Simulation summary

reaction Hacac* → acac* + H* on Si-terminated IrSi(011) (axes b < a < c), Hacac: acetylacetone (enol), acac: acetylacetonate | r²SCAN+rVV10//rev-vdW-DF2 (remark: not checked against measurements) | energy of reaction with all species adsorbed separately -0.65 eV
the reaction SiH3Cl* → SiH2Cl* + H* on Si-terminated Mo5Si3(110) | optB88-vdW//rev-vdW-DF2 (remark: not checked against measurements) | energy of reaction with all species adsorbed separately -0.78 eV
a-HfO2 with an OH site density of 6.7 sites/nm², reaction Si(nBu)(OH)3 → C4H11O3Si* + H* (by O-H scission; Si(nBu)(OH)3 = butyltrihydroxysilane), supercell area of 1.19 nm² | rev-vdW-DF2//r²SCAN+rVV10 (remark: not checked against measurements; one patch of a glass that a learned potential made; other bonds change too; the product is barely a minimum) | reaction energy to the adsorbed products, relative to the separated reactants -1.41 eV
a-SiO2 with an OH site density of 4.1 sites/nm², reaction Ru(tmm)(CO)3 → Ru(tmm)(CO)2* + CO (Ru(tmm)(CO)3 = tricarbonyl(trimethylenemethane)ruthenium) at a full inhibitor layer of (3-aminopropyl)triethoxysilane (bound by APTES + H* → SiC7H18NO2* + C2H6O; 1.4 per nm²), supercell area of 1.45 nm² | r²SCAN+rVV10 (remark: not checked against measurements; one patch of a glass that a learned potential made; other bonds change too; the slab has a lower form) | reaction energy to the adsorbed products, relative to the separated reactants 1.10 eV | reaction energy between isolated reactants and isolated products 1.23 eV
bare Mo(110), reaction benzotriazole → C6H4N3* + H* (by N-H scission), 1.12 nm² cell | r²SCAN+rVV10 (remark: not checked against measurements) | E(adsorbed products) − E(separated reactants), with the surface annealed -4.82 eV
Pt(111) (clean surface), reaction Ru(dmbd)(CO)3 → C9H9O3Ru* + H* (by C-H scission; Ru(dmbd)(CO)3 = tricarbonyl(2,3-dimethylbutadiene)ruthenium), supercell area of 1.07 nm² | optB88-vdW//r²SCAN+rVV10 (remark: not checked against measurements; its electronic state is in doubt) | reaction energy to the adsorbed products, relative to the separated reactants -2.38 eV
the reaction Al(CH3CH(CH2)CH3)2(acac)* → Al(CH3CH(CH2)CH3)2* + acac* on Al/Co-terminated CoAl(110), acac: acetylacetonate | optB88-vdW//rev-vdW-DF2 (remark: this method puts whole depositions too far uphill) | energy of reaction with all species adsorbed separately 0.27 eV
the reaction SiF3I* → SiF3* + I* on Si-terminated PtSi(011) (axes b < a < c) | optB88-vdW//rev-vdW-DF2 (remark: not checked against measurements) | energy of reaction with all species adsorbed separately -1.46 eV
a-Ta2O5 with an OH site density of 4.7 sites/nm², reaction O-H* + MoOCl4 → O-MoCl4(OH)*, supercell area of 1.27 nm² | HSE06-D3(BJ)//r²SCAN+rVV10 (remark: not checked against measurements; one patch of a glass that a learned potential made; the slab has a lower form) | reaction energy to the adsorbed products, relative to the separated reactants -1.10 eV
splitting of adsorbed HCO into adsorbed CH and one oxygen adatom on the silicon-terminated (10-11) plane of hexagonal MoSi2 | RPBE//rev-vdW-DF2 (remark: not checked against measurements) | energy of reaction with all species adsorbed separately -1.14 eV
SiOH* → OH* + Si* on Ru(10-11) | RPBE//rev-vdW-DF2 (remark: not checked against measurements) | energy of reaction with all species adsorbed separately 0.74 eV
otherwise H-terminated 4H-SiC(000-1), reaction C2H5* → H* + C2H4(g) (β-hydride elimination; the group's β H atom goes to the C atom that bore the alkyl) at two neighbouring top atoms (C-C2H5 and C-H), surface supercell of 0.98 nm² | ωB97M-V//r²SCAN+rVV10 with a CCSD(T) cluster correction (remark: not checked against measurements) | E_rxn to fully separated products 0.88 eV | ΔE(ads. products), pre-desorption reaction energy 0.69 eV | desorption energy E_des (gaseous product) 0.20 eV
hydroxylated monoclinic ZrO2(-111), with 4.5 bridging OH per nm², reaction O-H* + Mo(NtBu)2(NMe2)2 → O-Mo(NtBu)2(NMe2)* + HNMe2 (Mo(NtBu)2(NMe2)2 = bis(tert-butylimido)bis(dimethylamido)molybdenum), 1.33 nm² cell | rev-vdW-DF2//r²SCAN+rVV10 (remark: not checked against measurements) | reaction energy to the adsorbed products, relative to the separated reactants -1.15 eV | reaction energy between isolated reactants and isolated products -1.06 eV | desorption energy E_des of the gas-phase product 0.08 eV
AlN in the amorphous state, reaction Al-N + NH3 → Al-NH2 + H-N of one molecule with one Al-N bond, attack at the Al of one AlN4 unit, on a typical 1.84 Å bond whose leaving N is shared by 4 Al at 85°, 126° and 129° to it | PBE0-D3(BJ) on r²SCAN+rVV10 geometries (remark: the same calculation in r2SCAN+rVV10 missed its lab check on reaction energies; a learned potential made the glass; other bonds change too; the search is unsure in glasses with a metal; the attacked bond doesn't fully break; includes a lasting rearrangement of the glass) | E(product) − E(empty glass) − E(free molecule) 1.57 eV
SiH3OC(CH3)(CHC(CH3)(O))(ads) → SiH2OC(CH3)(CHC(CH3)(O))(ads) + H(ads) on CoSi2(111) (Si-terminated) | r²SCAN+rVV10//rev-vdW-DF2 (remark: not checked against measurements; a lower, chelated state may have been missed) | energy of reaction with all species adsorbed separately -1.53 eV
W(110) (clean surface), reaction Hf(OiPr)4 → Hf(OiPr)3* + OiPr* (Hf(OiPr)4 = tetraisopropoxohafnium) at a full inhibitor layer of butanethiol (bound by BuSH → C4H9* + S* + ½ H2; 2.7 per nm²), supercell area of 1.48 nm² | optB88-vdW//r²SCAN+rVV10 (remark: not checked against measurements; the inhibitors move aside, over an unknown barrier) | reaction energy to the adsorbed products, relative to the separated reactants -1.43 eV
Si(100)-(2×1), with one H on each dimer atom, reaction Ru(C6H6)(chd) → Ru(C6H6)* + chd (Ru(C6H6)(chd) = (benzene)(1,3-cyclohexadiene)ruthenium), 1.18 nm² cell | HSE06-D3(BJ)//r²SCAN+rVV10 (remark: not checked against measurements) | reaction energy between isolated reactants and isolated products 0.13 eV
reaction Al(C2H5)(acac)* → Al(acac)* + C2H5* on Al-terminated θ-CuAl2(001), acac: acetylacetonate | optB88-vdW//rev-vdW-DF2 (remark: this method puts whole depositions too far uphill; the surface itself rearranges) | energy of reaction with all species adsorbed separately 0.67 eV
Si36O75H6 model of amorphous SiO2 with a 1:6 OH-to-Si ratio, reaction Si-OH + HF → Si-F + H2O of one molecule with one Si-OH bond, single site chosen for low TS energy, bond length: 1.62 Å, attacked Si coordination: 4 O, leaving O coordination: 1 H + 1 Si, bond angle at that O: 122° | PBE0-D3(BJ) on r²SCAN+rVV10 geometries (remark: the same calculation in r2SCAN+rVV10 missed its lab check on reaction energies; the glass is a bond-switching model; counted from a lower form of the glass) | reaction energy E_rxn (w.r.t. the isolated molecule and bare glass, by-product outgassed, negative if downhill) -0.24 eV
dissociation of cyclo[CH(SiH3)CHCHCHCH]* into cyclo[CH(SiH2)CHCHCHCH]* and H* on the Ni-terminated (100) slab of δ-Ni2Si (b < a < c) | rev-vdW-DF2 (remark: not checked against measurements) | energy of reaction with all species adsorbed separately -0.18 eV
Cu(111) (clean surface), reaction hexyne → C6H9* + H* (by C-H scission; hexyne = 3-hexyne), supercell area of 0.88 nm² | r²SCAN+rVV10 (remark: not checked against measurements) | E(adsorbed products) − E(separated reactants), with the surface annealed -1.31 eV
surface reaction Al(N(CH3)2)2(acac)(ads) → Al(N(CH3)2)(acac)(ads) + N(CH3)2(ads) on Al/Ni-terminated NiAl(110), acac: acetylacetonate | optB88-vdW//rev-vdW-DF2 (remark: this method puts whole depositions too far uphill) | energy of reaction with all species adsorbed separately -0.09 eV
otherwise H-terminated Si(001)-(2×1), reaction Cl* + H* → HCl(g) (recombinative desorption) at the two atoms of one dimer (Si-Cl and Ge-H), surface supercell of 2.36 nm² | r²SCAN+rVV10 (remark: not checked against measurements) | E_rxn to fully separated products 2.70 eV
the reaction Al(N(CH3)2)Cl* → AlCl* + N(CH3)2* on Al/Ir-terminated IrAl(110) | r²SCAN+rVV10//rev-vdW-DF2 (remark: this method puts whole depositions too far uphill) | energy of reaction with all species adsorbed separately 0.43 eV
ZrSiO4 in the amorphous state, reaction Si-O + H2O → Si-OH + H-O of one molecule with one Si-O bond, lowest obtained in a survey of bonds of the same type | r²SCAN+rVV10 (remark: this method missed its lab check on reaction energies; a learned potential made the glass; the search is unsure in glasses with a metal; the attacked bond doesn't fully break) | E(product) − E(empty glass) − E(free molecule) -0.95 eV
CH3NCH(ads) → CH3N(ads) + CH(ads) on mixed-terminated (Al/Rh) RhAl(110) | r²SCAN+rVV10//rev-vdW-DF2 (remark: not checked against measurements) | energy of reaction with all species adsorbed separately 0.46 eV
amorphous WO3 with an OH density of 4.1 nm⁻², as a model of native W oxide, reaction [C2H3O2]* + Ru(tmm)(CO)3 → [C2H3O2]Ru(tmm)(CO)2* + CO (Ru(tmm)(CO)3 = tricarbonyl(trimethylenemethane)ruthenium) at a full inhibitor layer of acetic acid (bound by AcOH + OH* → C2H3O2* + H2O; 3.4 per nm²), less one molecule per cell,, supercell area of 1.46 nm² | HSE06-D3(BJ)//r²SCAN+rVV10 (remark: not checked against measurements; one patch of a glass that a learned potential made) | reaction energy to the adsorbed products, relative to the separated reactants 0.63 eV | reaction energy between isolated reactants and isolated products 0.96 eV
FSG (SiOF) with 7 at.% F (modeled as Si36F8O68), reaction Si-O + HF → Si-F + H-O of one molecule with one Si-O bond, for one 1.63 Å Si–O bond chosen for its low-energy transition state, attacked Si coordinated by 4 O, leaving O by 2 Si, Si–O–Si angle 132° | PBE0-D3(BJ) on r²SCAN+rVV10 geometries (remark: the same calculation in r2SCAN+rVV10 missed its lab check on reaction energies; the glass is a bond-switching model) | E(product) − E(empty glass) − E(free molecule) 0.20 eV
elementary step Mo(NH)Cl2* → MoCl2* + NH* on the Mo/N termination of β-Mo2N(001) | rev-vdW-DF2 (remark: this method puts whole depositions too far uphill) | energy of reaction with all species adsorbed separately -0.16 eV
reaction Ir(EtCp)(chd)* → Ir(chd)* + (EtCp)* on Ir(211), chd: 1,3-cyclohexadiene | RPBE//rev-vdW-DF2 (remark: this method puts whole depositions too far uphill) | energy of reaction with all species adsorbed separately -1.57 eV
amorphous Si2N2O with 1.7 NH2, 3.4 OH and 3.4 NH per nm², etch step (*NH)(*O)SiF2 + HF(g) + H2O(g) → (*O)SiF3···*NH2 + H2O(g) (HF adding across the Si-N back bond, with H2O as the proton's relay; once the site has reacted with 1 HF), at the Si that starts bonded to F at 1.58, F at 1.60, O at 1.62 and N at 1.68 Å, 1.18 nm² cell | rev-vdW-DF2//r²SCAN+rVV10 (remark: not checked against measurements; its edge-sharing tetrahedra may be unusually reactive; one patch of a glass that a learned potential made; one site of one small amorphous model; other bonds change too; the surface is metastable, as it has a lower form) | ΔE_rxn with reactants and products at infinite separation -0.76 eV | reaction energy before product desorption (relative to isolated reactants) -1.34 eV | desorption energy E_des of the volatile product 0.58 eV
CH3CH* → CH3C* + H* on Co(0001) | RPBE//rev-vdW-DF2 (remark: not checked against measurements) | energy of reaction with all species adsorbed separately -0.54 eV